Simulation summary

PET-OMat-S (machine-learned potential) predicts that the neutral In vacancy (VIn) (next to 3 P and 1 Sb) in In3P2Sb in P3m1, no. 156 (under +2% of biaxial strain in the (0001) plane ({111} on the underlying cubic axes), 24-atom cell, from the pure elements) has an energy of formation of 1.84 eV.
PET-OMat-S (machine-learned potential) gives neutral Co on the W site (CoW) in D019 WCo3 in P63/mmc, no. 194 (24-atom cell, Co-rich) an energy of formation of 0.76 eV.
RPBE predicts that a neutral In vacancy (site 1 of 3) in ScIn3O6 in R3 (30-atom cell, from the pure elements) (remark: doubtful: it includes the strain energy of another functional's geometry) has an energy of formation of 7.89 eV.
r2SCAN predicts that a neutral H vacancy (site 1 of 2) in H4NF in P63mc (36-atom cell, from the pure elements) has an energy of formation of 3.04 eV.
PBE gives a neutral H interstitial in trigonal Te in P3221 (27-atom cell, from the pure elements) (remark: doubtful) an energy of formation of 1.27 eV.
PBE+rVV10L gives the neutral In vacancy (VIn) (site 3 of 3) in In5AlP6 in P-4m2, no. 115 (24-atom cell, from the pure elements) (remark: doubtful: it includes the strain energy of another functional's geometry) an energy of formation of 4.29 eV.
PBE predicts that neutral N at an interstitial site (N_i) in bcc W (32-atom cell, from the pure elements) (remark: doubtful) has an energy of formation of 1.39 eV.
PBE gives the neutral Sc vacancy (VSc) (site 3 of 3) in Sc6InN7 in Immm, no. 71 (28-atom cell, from the pure elements) an energy of formation of 8.99 eV.
LDA predicts that neutral Cu at an interstitial site (Cu_i) in wurtzite InN (36-atom cell, N-rich) has an energy of formation of 2.61 eV.
PET-MAD-S 1.6 (machine-learned potential) gives the neutral Ba vacancy (VBa) in ordered Ba0.5Sr0.5Si2 in P2/m, no. 10 (24-atom cell, from the pure elements) an energy of formation of 2.18 eV.
LDA gives a neutral O vacancy (next to 1 Sn and 1 Zr) in Ba2ZrSnO6 in P4/mmm (30-atom cell, from the pure elements) (remark: doubtful: it includes the strain energy of another functional's geometry) an energy of formation of 4.68 eV.
RPBE+D3 predicts that neutral Sn on the Si site (SnSi) in ordered Sn0.75Si0.25C in P-43m, no. 215 (32-atom cell, from the pure elements) (remark: doubtful: it includes the strain energy of another functional's geometry) has an energy of formation of 2.32 eV.
PBE+D3(BJ) gives the neutral O vacancy (VO) (site 2 of 2) in ordered Ge0.5Si0.5O2 in C2221, no. 20 (24-atom cell, from the pure elements) an energy of formation of 3.78 eV.
PBE gives a neutral Li interstitial in Ba2LaTaO6 in R-3 (30-atom cell, from the pure elements) an energy of formation of 1.75 eV.
WC gives neutral Zn on the Mg site (ZnMg) (site 2 of 2) in ordered Mg0.4Zn0.6O in R3m, no. 160 (30-atom cell, from the pure elements) (remark: doubtful: it includes the strain energy of another functional's geometry) an energy of formation of 2.23 eV.
WC gives the neutral Sr vacancy (VSr) in Sr4Bi3 in I-43d, no. 220 (28-atom cell, Bi-rich) (remark: doubtful: it includes the strain energy of another functional's geometry) an energy of formation of 1.78 eV.
PET-OMat-S (machine-learned potential) gives the neutral Ge vacancy (VGe) (next to 1 Pb and 3 Si) in PbSiGe2 in P3m1, no. 156 (32-atom cell, from the pure elements) an energy of formation of 0.56 eV.
PET-MAD-S 1.6 (machine-learned potential) gives neutral Cd on the Pb site (CdPb) (site 2 of 2) in PbCdSe2 in P3m1, no. 156 (32-atom cell, from the pure elements) (remark: doubtful: it includes the strain energy of another functional's geometry) an energy of formation of 0.16 eV.
PBEsol gives the neutral Mg vacancy (VMg) (site 2 of 2) in ordered Mg0.5Cd0.25Hg0.25Te in Pm, no. 6 (32-atom cell, from the pure elements) an energy of formation of 3.56 eV.
LDA predicts that the neutral Ge vacancy (VGe) in ordered WSi1.5Ge0.5 in Amm2, no. 38 (36-atom cell, from the pure elements) (remark: doubtful: it includes the strain energy of another functional's geometry) has an energy of formation of 2.23 eV.
WC predicts that neutral H at an interstitial site (H_i) in K2PtF6 in P-3, no. 147 (27-atom cell, from the pure elements) (remark: doubtful: it includes the strain energy of another functional's geometry) has an energy of formation of 0.16 eV.
PBE gives the neutral W vacancy (VW) in ordered W0.5Mo0.5Ge0.5Si1.5 in Amm2, no. 38 (36-atom cell, from the pure elements) an energy of formation of 2.81 eV.
PET-OMat-S (machine-learned potential) predicts that neutral C at an interstitial site (C_i) in Pt in R-3m, no. 166 (under +2.4% of biaxial strain in the (111) plane, 27-atom cell, from the pure elements) has an energy of formation of 1.44 eV.
PBE gives a neutral Nb vacancy in NbMoB4 in P6/mmm (24-atom cell, from the pure elements) (remark: doubtful: it includes the strain energy of another functional's geometry) an energy of formation of 1.72 eV.
MACE-MPA-0 (machine-learned potential) predicts that the neutral O vacancy (VO) (next to 2 Ge and 1 Sn) in ordered Sn0.25Ge0.5Si0.25O2 in Cmm2, no. 35 (24-atom cell, from the pure elements) has an energy of formation of 4.54 eV.
AM05 gives a neutral Pd interstitial in kotulskite (PdTe) in P63/mmc (32-atom cell, Pd-rich) (remark: doubtful: it includes the strain energy of another functional's geometry) an energy of formation of 0.46 eV.
PET-OMat-S+D3(BJ) (machine-learned potential) gives the neutral Br vacancy (VBr) in ordered LiBr0.5I0.5 in P3m1, no. 156 (36-atom cell, from the pure elements) an energy of formation of 4.44 eV.
PBEsol predicts that neutral Ni on the S site (NiS) in Ni2TlS2 in I4/mmm, no. 139 (25-atom cell, from the pure elements) has an energy of formation of 2.31 eV.
optB88-vdW predicts that a neutral O self-interstitial (O_i) in ordered Ba0.5Sr0.5TiO3 in Amm2, no. 38 (30-atom cell, from the pure elements) (remark: doubtful: it includes the strain energy of another functional's geometry) has an energy of formation of 1.24 eV.
SevenNet-l3i5 (machine-learned potential) gives neutral H at an interstitial site (H_i) in α-SnO (under -0.75% of biaxial strain in the (001) plane, 32-atom cell, O-rich) (remark: doubtful: it includes the strain energy of another functional's geometry) an energy of formation of 1.02 eV.
PBEsol predicts that the neutral Ir vacancy (VIr) in rutile IrO2 (24-atom cell, O-rich) has an energy of formation of 0.39 eV.
PBEsol predicts that neutral Al on the Nb site (AlNb) (11-fold site) in AlNb2 in P63/mmc, no. 194 (36-atom cell, Nb-rich) has an energy of formation of 0.55 eV.